Within optB88-vdW, CaC2-type LuC2 (space group I4/mmm) is found to have a density of states within about 0.2 eV of the Fermi energy of 0.230 states/eV per atom and a mean Fermi speed of 10.07 10⁵ m/s.

GaMg14Sb (space group No. 187) was studied in r²SCAN+D4, where its density of states within about 0.4 eV of the Fermi energy equals 0.367 states/eV per atom.

Ru2WLi (space group No. 225) was studied in DFT-PBE, where its density of states within about 0.2 eV of the Fermi energy equals 0.734 states/eV per atom, its mean Fermi speed equals 3.876 10⁵ m/s, its G_VRH equals 88.50 GPa, its VRH Young's modulus equals 234.8 GPa, its elastic tensor component C11 equals 342.3 GPa and its elastic tensor component C12 equals 166.6 GPa.

SnC7 (space group No. 215) was studied in PBE+D3(BJ), where its m_e* equals 0.50 m_0.

Within MACE-MPA-0 (machine-learned potential), NiCu5Ti4 (space group No. 123) is found to have a cell volume per atom of 14.0 Å3/atom.

Within r²SCAN+D4, rhombohedral LaGaO3 (space group R-3c) (+0.75% uniaxial strain along [0001]) is found to have a m_e* of 0.48 m_0.

PbSi4C7 (space group No. 174) (-1.5% axial strain in the [1-100] direction) was studied in DFT (LDA) (remark: doubtful: the gap is so narrow that the bands may be crossed or inverted), where its calculated direct band gap equals 0.129 eV.

Within DFT (LDA), theta-aluminum(III) oxide (under biaxial strain of -3% in the (001) plane) is found to have a m_e* of 0.45 m_0.

Within GFN1-xTB (tight binding), an atomically thin sheet of MoWS2Se2 (ε_biax = +1.5% in plane) is found to have a lowest zone-center optical phonon frequency (negative if imaginary) of 95.30 1/cm.

olivine FeMgSiO4 was studied in DFT-r2SCAN, where its total magnetic moment per atom equals 0.00 Bohr magnetons per atom.

Within DFT-PBEsol, an atomically thin sheet of HgZnBr4 (ε_biax = +1.2% in plane) is found to have a m_e* of 0.44 m_0.

SbGaNAs (space group No. 160) was studied in PBE+D3(BJ), where its lattice parameter a equals 3.310 Å, its c-axis lattice parameter equals 24.43 Å, its density equals 6.026 g/cm^3 and its mean distance to the closest neighbouring atom equals 2.306 Å.

Within DFT (LDA), NiAs-type molybdenum mononitride (space group No. 194) (+2% uniaxial deformation along [1-100], cell otherwise fixed) (remark: doubtful) is found to have a ΔE vs. the undeformed cell of 7.065 meV/atom.

Within rigid-ion Morse (force field), orthorhombic perovskite barium metatitanate (under biaxial strain of +1.2% in the (001) plane) (remark: doubtful) is found to have a ΔE vs. the undeformed cell of 3.858 meV/atom and a mean in-plane stress (negative in compression) of 3.966 GPa.

Within DFT-PBEsol, LaNiBN (space group P4/nmm) is found to have a density of states within about 0.2 eV of the Fermi energy of 0.413 states/eV per atom.

Within MACE-MPA-0 (machine-learned potential), NbPb2YO6 (space group No. 38) (remark: without LO-TO splitting) is found to have a top zone-centre optical mode of 732 1/cm.

Within DFT (LDA), Fe2PtPd (space group Cmmm) is found to have a density of states within about 0.2 eV of the Fermi energy of 0.662 states/eV per atom, a mean Fermi speed of 4.272 10⁵ m/s, a DOS spin polarization near E_F of -46.58 % and a largest single-site spin moment (m_max) of 2.874 μ_B.

Within DFT-PBEsol, Ta2O5 (ditantalum pentoxide) (space group No. 65) (ε_biax = +2% in the (100) plane, all other strains zero) (remark: doubtful) is found to have a hole effective mass m_h* harmonically averaged over directions of 2.291 m_0.

TaW2Nb2 (space group I4/mmm) (on the lattice of TaW2Mo2) was studied in DFT-PBE, where its density of states within about 0.2 eV of the Fermi energy equals 0.762 states/eV per atom.

Within PW91, an atomically thin sheet of InSb3Te6 (remark: doubtful: it includes the strain energy of another functional's geometry) is found to have an enthalpy of formation of -0.14 eV per atom.

Within SevenNet-l3i5 (machine-learned potential), NbHfSr2O6 (space group No. 87) is found to have a lowest zone-center optical phonon frequency (negative if imaginary) of -58.54 1/cm.

Within CHGNet 0.3.0 (machine-learned potential), AlNbO4 (aluminum orthoniobate) (space group No. 113) is found to have a cell volume per atom of 11.1 Å3/atom.

Within r²SCAN+D3(BJ), AlGaO3 (space group No. 160) (remark: doubtful) is found to have a hole effective mass m_h* harmonically averaged over directions of 1.335 m_0.

TaBiPb2O6 (space group No. 148) was studied in RPBE (remark: doubtful: it includes the strain energy of another functional's geometry), where its enthalpy of formation equals -1.59 eV per atom.

KZnLaH6 (space group P3m1) was studied in PBE+U, where its hole effective mass m_h* harmonically averaged over directions equals 0.532 m_0.

Within DFT-r2SCAN, Hg3S2Se (space group No. 8) is found to have a ⟨d_NN⟩ (Hg site, 4-fold coordination) of 2.610 Å.

Within DFT-PBEsol, Zr2SrSnO6 (space group No. 38) is found to have a m_e* of 0.71 m_0.

Within LDA+U, NbTaLi8K2O10 (space group No. 1) is found to have a calculated bandgap energy of 4.05 eV.

Within DFT-PBEsol, VTa5C6 (space group No. 164) (+3% axial strain in the [11-20] direction) is found to have a calculated bandgap energy of 0.00 eV.

Nb3TaP4 (space group No. 1) (C2 site ordering) was studied in DFT-r2SCAN, where its calculated bandgap energy equals 0.00 eV.

Within DFT-PBEsol, beta-lithium alanate (+2% axial strain in the [001] direction) is found to have a hole effective mass m_h* harmonically averaged over directions of 6.771 m_0, a ΔE vs. the undeformed cell of 0.404 meV/atom and a uniaxial stress (+ tensile, − compressive) of 1.028 GPa.

Within MS2, ScGa2AlO6 (space group R3) is found to have a m_e* of 0.36 m_0.